DFT results

According to GFN1-xTB (tight binding), GeSi2 [I41/amd] (+2% uniaxial strain along [100], other dimensions held) (remark: doubtful: the gap is so narrow that the bands may be crossed or inverted) has a calculated band-gap energy of 0.11 eV.
At the r2SCAN level, Ti₄LiCu [Cmmm, No. 65] shows a density of electronic states g(E) within roughly 0.4 eV on either side of the Fermi level of 0.732 states/eV per atom.
At the HSE06 level, strontium plumbate [R-3, No. 148] (remark: doubtful) shows a harmonic average of the effective mass of holes over crystal directions of 3.019 mₑ.
According to r2SCAN, In4AsPSb2 [I-4] (+2% uniaxial strain along [001], other dimensions held) has a lowest optical-branch frequency at the BZ center (negative for an imaginary mode) of 49.85 cm^-1.
According to evGW0@r2SCAN, kesterite Ag₂ZnSnTe₄ has a calculated band-gap energy of 0.82 eV.
At the SOGGA level, LaAg3Si2 [Cmmm] (on the lattice of LaAg3Al2) shows a density of electronic states g(E) within roughly 0.2 eV on either side of the Fermi level of 0.366 states/eV per atom.
According to SevenNet-l3i5+D3(BJ) (machine-learned potential), ordered Mg₀.₈Zn₀.₂S [R3m, No. 160] has a lowest optical-branch frequency at the BZ center (negative for an imaginary mode) of 44.55 cm^-1.
At the r2SCAN level, Al2CF2 [P-3m1] shows a conduction-band effective mass of 0.49 mₑ.
At the HSE06 level, BaPtSb₂ [P2/m, No. 10] (remark: without LO-TO splitting) shows a highest Γ-point phonon frequency of 184 cm^-1.
At the GFN1-xTB (tight binding) level, VCo3Si4 [R3] (remark: without LO-TO splitting) shows a highest Γ-point phonon frequency of 433 cm^-1.
According to PBEsol, Hf₂SnGeO₈ [Cmm2, No. 35] (remark: without LO-TO splitting) has a highest Γ-point phonon frequency of 780 cm^-1.
At the r2SCAN+rVV10+SOC level, IrPdCuGa [F-43m, No. 216] shows a density of electronic states g(E) within roughly 0.2 eV on either side of the Fermi level of 0.348 states/eV per atom and a ⟨vF⟩ of 5.493 10⁵ m/s.